DFT results

At the transition-state theory on r²SCAN+rVV10 level, the reaction Ru(tmm)(CO)3 → Ru(tmm)(CO)2* + CO (Ru(tmm)(CO)3 = tricarbonyl(trimethylenemethane)ruthenium) at a full inhibitor layer of aniline (bound by aniline → aniline*; 3.3 per nm²) on a-HfO$_{2}$ with 6.7 F/nm² (1.19 nm² cell, gas at 10 Pa) (remark: not checked against measurements; from a constrained structure, not a true saddle; one patch of a glass that a learned potential made; the slab has a lower form; with estimated vibrations) shows an E$_{a}$(from adsorbed state, 250 °C) in the Arrhenius rate law of 2.51 eV, a log10 of the forward prefactor in s⁻¹ at 250 °C, with the adsorbed state as the initial state of 12.7, a base-10 logarithm of the unimolecular rate constant from the adsorbed state in s⁻¹ at 250 °C of -11.5, a common logarithm of the rate coefficient for the reverse process (per second) at 250 °C of 7.1 and a decadic logarithm of the reaction probability per incident molecule at 250 °C of -24.2.

According to transition-state theory on optB88-vdW//r²SCAN+rVV10, the reaction [C6H6N]* + HfCl4 → Cl* + [C6H6N]HfCl3* at a full inhibitor layer of aniline (bound by aniline → C6H6N* + ½ H2; 3.5 per nm²), less one molecule per cell, on W(110), with half a layer of O in threefold hollows (2×1) (1.70 nm² cell, gas at 10 Pa) (remark: not checked against measurements; from a constrained structure, not a true saddle; other bonds change too; with estimated vibrations) has a common logarithm of the rate coefficient for the reverse process (per second) at 250 °C of 2.4.